Computed values

A defect pair of the F interstitial and an O substitutional on N in wurtzite gallium nitride (charge 0, atom: Ga with 1 F at 1.89 Å and 3 N at 1.91 to 1.93 Å, 1.9 Å from the defect) was studied in r2SCAN, where its Ga Bader charge q (ground state) equals 1.68 e and its Δq_Bader(Ga) relative to the pristine bulk equals 0.07 e.
Within r2SCAN, an O vacancy in β-gallium(III) oxide (charge +2, on the Ga site with 4 O at 1.84 to 1.87 Å and the O site with 4 Ga at 1.87 to 2.08 Å) is found to have a Bader charge of one Ga atom 1.3 Å from the defect center of 1.88 e, a mean QTAIM charge q(O) of 2 atoms 1.9 Å from the centre of the defect of -1.29 e, a Bader charge of one O atom 2.1 Å from the defect center of -1.27 e, a mean QTAIM charge q(O) of 3 atoms 3.2 Å from the centre of the defect of -1.29 e, a Bader charge of one Ga atom 3.3 Å from the defect center of 1.95 e and a mean QTAIM charge q(Ga) of 2 atoms 3.4 Å from the centre of the defect of 1.95 e.
A S substitutional on As in ZB gallium arsenide (charge +1, atom: Ga with 3 As at 2.44 Å and 1 S at 2.49 Å, 2.5 Å from the defect) was studied in r2SCAN, where its Ga Bader charge q (ground state) equals 0.75 e and its Δq_Bader(Ga) relative to the pristine bulk equals 0.08 e.
Within r²SCAN on r²SCAN+rVV10 geometries, a surface Ga atom (bonded to 3 O, and to F of the adsorbate; 1.1 Å below the adsorbate-free surface's top heavy atom) beside intact adsorbed MoF6 on bare amorphous InGaZnO4 (coverage 0.86 per nm²) (remark: one small patch, and a learned potential made the glass; partly dissociated, with a bond stretched by over 18%; a bond of the surface opens) is found to have a ground-state QTAIM charge of Ga of 1.99 e and a Bader charge on Ga in the core-hole state, including the charge of the hole of 2.40 e.